RPBE run on epitaxial Ir film lattice-matched in plane to the bare TiN(100) substrate (remark: the same calculation in r2SCAN+rVV10 missed its lab check on wetting) finished: per-atom energy of deposited monolayer 1 relative to the unstrained bulk metal (negative if the film wets the substrate) = 1.55 eV, layer 2 addition energy per atom, relative to the equilibrium bulk metal = 0.31 eV, layer 3 addition energy per atom, relative to the equilibrium bulk metal = 0.14 eV, change in surface free energy from the first ML at 0 K, with the metal chemical potential set to the bulk metal = 2.79 J/m2, adsorption energy per atom of the first monolayer, free-atom reference (positive = exothermic) = 4.98 eV
harmonic transition-state theory on r²SCAN+rVV10//rev-vdW-DF2 run on the reaction CH2* → CH* + H* on Si-terminated tetragonal WSi2(112) (remark: the same calculation in rev-vdW-DF2 missed its lab check on barriers; the surface itself rearranges) finished: 200 °C forward rate constant, log10(k/s⁻¹) = 5.3, 300 °C forward rate constant, log10(k/s⁻¹) = 6.7, 400 °C forward rate constant, log10(k/s⁻¹) = 7.6, log₁₀(k_−1/s⁻¹), reverse step, per site with θ = 1 for each reacting adsorbate, T = 300 °C = 2.5
rev-vdW-DF2 run on Zn substituting for one Mo atom in the outermost plane of stepped Mo(321) finished: perpendicular height of zinc measured from the outermost atoms of the clean surface = 0.14 Å, shift of Zn from its lattice site = 0.15 Å, closest zinc–molybdenum contact distance = 2.70 Å, partial charge on Zn from Bader analysis = -0.21 e, maximum host-atom displacement = 0.09 Å
DFT (r2SCAN) run on CoSi (P2₁3, no. 198), [010](001) slip, d = 1.28 Å between the atomic planes on either side of the cut (remark: not checked against measurements) finished: ideal shear strength (atoms relaxed only normal to the slip plane) = 25.19 GPa
harmonic transition-state theory on rev-vdW-DF2 run on reaction Ti(CH2)* → Ti* + CH2* on Si-terminated C49-TiSi2(021) (axes a < c < b) (remark: this method missed its lab check on barriers; the saddle has no imaginary mode on a rigid slab; an earlier saddle may be higher) finished: 200 °C forward rate constant, log10(k/s⁻¹) = 9.4, 300 °C forward rate constant, log10(k/s⁻¹) = 10.0, 400 °C forward rate constant, log10(k/s⁻¹) = 10.5, log₁₀(k_−1/s⁻¹), reverse step, per site with θ = 1 for each reacting adsorbate, T = 300 °C = 10.1
HSE06 (partly with r²SCAN force constants) + T-matrix and Boltzmann transport run on zinc-blende InP, Er on the In site, uncharged defects, concentration 1×10^20 cm^-3 (remark: the same calculation in r2SCAN missed its lab check) finished: κ_lat at 300 K with the defects modeled as pure mass disorder = 43.3 W m⁻¹ K⁻¹, lattice thermal conductivity at 300 K with defect scattering from force-constant changes only = 32.3 W m⁻¹ K⁻¹
DFT (r2SCAN) run on monoclinic HfO₂ (P2₁/c, no. 14), Ca on the Hf site next to N on the O site, charge +2, at a 3-fold site of O, C1 symmetry, local vibrational mode: the highest of 2 (remark: its lab check passed, but had no case like this) finished: isotopic shift in harmonic frequency on replacing the defect's ¹⁴N with ¹⁵N = -20.9 1/cm, harmonic isotopic shift on replacing ¹⁶O with ¹⁸O at a site 1.35 Å from the defect's N = -16.2 1/cm
HSE06 on r²SCAN geometries run on amorphous oxide with a metal composition of In:Ga:Zn = 3:1:2, O atom (bonded to 1 Ga and 2 Zn; 2.77 Å from the defect) at an O vacancy holding one H (charge +1; as H on metal; the missing O was bonded to 2 In and 2 Zn; nearest metals Zn at 1.9 Å, In at 2.1 Å, In at 2.9 Å, Zn at 3.1 Å and Ga at 3.1 Å) (remark: such values missed their lab check; a learned potential made the glass) finished: ¹⁷O NMR quadrupolar coupling parameter C_Q = -4.67 MHz
DFT (LDA) run on Ca,W-codoped polar orthorhombic ZrO₂ (Pca2₁) with 6.25% Ca and 6.25% W on the cation sites, zero pressure, one Zr₂₈Ca₂W₂O₆₄ SQS (remark: not checked against measurements) finished: average ion-clamped dielectric constant ε∞ = 5.57
harmonic transition-state theory on RPBE//rev-vdW-DF2 run on the reaction CH2C(C)NCHC* + O* → CHC(C)NCHC* + OH* on Ni(111) finished: log10 of the forward rate constant in site⁻¹ s⁻¹ at 200 °C and unit coverages = 0.1, log10 of the forward rate constant in site⁻¹ s⁻¹ at 300 °C and unit coverages = 2.4, log10 of the forward rate constant in site⁻¹ s⁻¹ at 400 °C and unit coverages = 4.0, log₁₀(k_−1/s⁻¹), reverse step, per site with θ = 1 for each reacting adsorbate, T = 300 °C = 5.0
r²SCAN + T-matrix run on diamond (C), substitutional Sc impurity, charge state +1 (remark: not checked against measurements; rough, as its electronic state depends on the k-points) finished: frequency of resonant phonon scattering = 3.9 THz
DFT (PBEsol) run on Cu vacancy in the (100) surface of fcc Cu, unreconstructed surface, larger 175-site supercell (remark: not checked against measurements) finished: E^f with respect to bulk = 0.58 eV